Simulation summary

compound & system & functional & remark & quadrupole coupling C_Q of ¹¹⁵In [MHz] & field-gradient asymmetry η \\
\hline
amorphous 3:2:1 indium-gallium-zinc oxide & In atom (bonded to 5 O at 2.08 to 2.18 Å), quenched sample no. 3, free of defects & r2SCAN & such values missed their lab check, which had only other elements; a learned potential made the glass & 154 & 0.80 \\